First-principles data

[SevenNet-l3i5 (machine-learned potential)] Zr5AlSiC3 (R3m): lowest zone-center optical phonon frequency (negative if imaginary) = 63.34 cm-1
[rigid-ion Morse (force field)] CuAlTi2O6 (R3): lowest zone-center optical phonon frequency (negative if imaginary) = 102.4 cm-1
[MACE-MPA-0 (machine-learned potential)] LiPb (Fd-3m, #227): lowest zone-center optical phonon frequency (negative if imaginary) = 74.51 cm-1
[DFT (r2SCAN)] ZrNCl, sheet, +1.5% uniaxial strain in its plane, at right angles to a shortest lattice vector: lowest zone-center optical phonon frequency (negative if imaginary) = 120.6 cm-1
[Stillinger-Weber (force field)] ordered ZnS0.5Te0.5 (R3m, #160): lowest zone-center optical phonon frequency (negative if imaginary) = 84.84 cm-1
[MACE-MPA-0 (machine-learned potential)] MgAl2NbO6 (R32): lowest zone-center optical phonon frequency (negative if imaginary) = -260.6 cm-1
[DFT (LDA)] cubic strontium titanium trioxide, +4.5% (001) biaxial strain: lowest zone-center optical phonon frequency (negative if imaginary) = -261.0 cm-1
[DFT (PBEsol)] tantalum monophosphide (TaP) (P-6m2, #187): lowest zone-center optical phonon frequency (negative if imaginary) = 347.1 cm-1
[PET-OMAD-S+D3(BJ) (machine-learned potential)] ordered Cd0.2Hg0.4Zn0.4Te (Imm2, #44): lowest zone-center optical phonon frequency (negative if imaginary) = 10.47 cm-1
[DFT (PBEsol)] scandium orthotantalate (ScTaO4) (Pc, #7): lowest zone-center optical phonon frequency (negative if imaginary) = 130.8 cm-1, one-third of the trace of the high-frequency dielectric tensor = 5.623, n∞ (orientational average) = 2.371
[PET-OMat-S (machine-learned potential)] S4Se3Zn7 (R3m, #160): lowest zone-center optical phonon frequency (negative if imaginary) = 31.75 cm-1
[PET-MAD-S 1.6 (machine-learned potential)] C2TiV (Pmmm, #47): lowest zone-center optical phonon frequency (negative if imaginary) = -299.8 cm-1
[PET-OMAD-S (machine-learned potential)] ordered Ge0.5Sn0.5Se2, sheet: lowest zone-center optical phonon frequency (negative if imaginary) = 62.83 cm-1
[revPBE] platinum ditelluride (PtTe2), sheet, both in-plane lattice constants changed by +4%: lowest zone-center optical phonon frequency (negative if imaginary) = 116.5 cm-1
[DFT (LDA)] ordered Ga0.5Al0.5Sb (P3m1, #156), +0.5% [1-100] uniaxial strain: lowest zone-center optical phonon frequency (negative if imaginary) = 40.96 cm-1
[DFT (r2SCAN)] Ni3Ga (Pm-3m): lowest zone-center optical phonon frequency (negative if imaginary) = 183.5 cm-1
[GFN1-xTB (tight binding)] ordered Si1.5Ge0.5C (Cm, #8): lowest zone-center optical phonon frequency (negative if imaginary) = -731.9 cm-1
[DFT (PBEsol)] Ir5Y (P6/mmm, #191): lowest zone-center optical phonon frequency (negative if imaginary) = -50.47 cm-1
[DFT (LDA)] AsIn4N3 (P-43m, #215): lowest zone-center optical phonon frequency (negative if imaginary) = 83.44 cm-1
[PET-OMat-S (machine-learned potential)] InNa3 (Fm-3m, #225), keeping the Na3Hg lattice: lowest zone-center optical phonon frequency (negative if imaginary) = 82.45 cm-1
[rigid-ion Morse (force field)] LiNbO3-type MgTiO3 (R3c): lowest zone-center optical phonon frequency (negative if imaginary) = 210.6 cm-1
[PET-OMAD-S (machine-learned potential)] Cd5Pd5Sr2 (P-6m2, #187): lowest zone-center optical phonon frequency (negative if imaginary) = 22.82 cm-1
[MACE-MPA-0 (machine-learned potential)] Al10Ba10InSb (Pmm2, #25): lowest zone-center optical phonon frequency (negative if imaginary) = 32.97 cm-1
[DFT (PBE)] ordered AlSb0.25As0.75 (P-43m, #215): lowest zone-center optical phonon frequency (negative if imaginary) = 83.05 cm-1, linear birefringence (e-ray index minus o-ray index) = 0.000